First-principles data

With r2SCAN+rVV10, we obtain for a (001) superlattice of perovskite SrTiO3 and SrZrO3 (3 and 1 cation planes in turn, stress-free, space group Pc) (remark: not checked against measurements; its symmetry isn't settled) a mean Sr–X distance (X = bonded atom) of 2.733 angstrom, a shortest Sr bond length of 2.519 angstrom, an effective coordination number of Sr of 10.7, a maximum deviation of strontium from its ideal crystallographic position of 0.19 angstrom, a mean Ti–X distance (X = bonded atom) of 1.949 angstrom and a shortest Ti bond length of 1.884 angstrom. With r2SCAN+rVV10, we obtain for perovskite SrZrO3 with 1 Al for Zr and 1 Nb for Zr in 8 formula units (lowest arrangement found, stress-free, space group P-1) (remark: not checked against measurements) a mean Sr–X distance (X = bonded atom) of 2.705 angstrom, a shortest Sr bond length of 2.485 angstrom, an effective coordination number of Sr of 8.8, a maximum deviation of strontium from its ideal crystallographic position of 0.18 angstrom, a mean Zr–X distance (X = bonded atom) of 2.086 angstrom and a shortest Zr bond length of 2.060 angstrom.